Simulation summary

HSE06 run on BeB2O4 (#148) finished: computed energy band gap = 9.61 eV
PBEsol run on LiNi2Be (Fm-3m) finished: bulk modulus = 140 GPa
r²SCAN+U run on BiMnGaO5 (#55), temperature: 300 (remark: without scattering by spins) finished: lattice thermal conductivity along the most conductive direction at 300 K (BTE, r2SCAN+U) = 4.52 W m⁻¹ K⁻¹, directionally averaged isotopically pure lattice thermal conductivity κ_lat at 300 K from the Boltzmann transport equation with r²SCAN+U = 4.10 W m⁻¹ K⁻¹, r2SCAN+U phonon thermal conductivity in the a direction at 300 K from Boltzmann transport theory = 3.80 W m⁻¹ K⁻¹, r2SCAN+U phonon thermal conductivity in the b direction at 300 K from the Boltzmann transport equation = 3.90 W m⁻¹ K⁻¹, r²SCAN+U Boltzmann transport lattice thermal conductivity κ_lat along [001] at 300 K = 4.52 W m⁻¹ K⁻¹
r²SCAN+DMFT at 600 K with a fixed double counting run on Co6AlGe (#123) finished: T_vis of a 10 nm metal film from DMFT = 27 %, band gap in the paramagnetic state (DMFT optics) = 0.0 eV, DMFT optical conductivity integrated up to 0.5 eV, normalized to the band-structure value = 82 %, absorption coefficient at a wavelength of 5000 nm from dynamical mean-field theory = 25.7 per μm, R(5000 nm) from DMFT = 83 %, flat-surface solar absorptivity calculated by DMFT = 40 %